DFT results

Task: estimate the r²SCAN+rVV10 result for ordered CdTe0.5Se0.25S0.25 (I-42m, #121).
Answer: density ρ 5.56 g cm⁻³, formation energy ΔEcp relative to the most competing phases 26 meV per atom and cohesive energy Ec 2.62 eV atom⁻¹

Task: estimate the r²SCAN+rVV10 result for GaNi2SbZr2 (R3m, #160).
Answer: formation energy per atom -0.80 eV atom⁻¹

Task: estimate the r²SCAN result for the (100) facet of AgIn5Rh6 (Cmmm, #65).
Answer: WF 4.58 eV

Task: estimate the r²SCAN result for Bi3Nb12WO36 (P1) (remark: the magnetic order is undecided).
Answer: maximum on-site magnetic moment 1.21 μ_B, spontaneous magnetization 0.05 T and energy change from FM to the most stable non-FM ordering 0.0 meV per magnetic atom